Computed values

NiAs-type manganese monoselenide (P63/mmc) by DFT-r2SCAN -> maximum local magnetic moment 4.33 Bohr magnetons, saturation magnetic polarisation J_s 0.00 T, energetic preference for ferromagnetism over the lowest-lying alternative ordering -179 meV per magnetic atom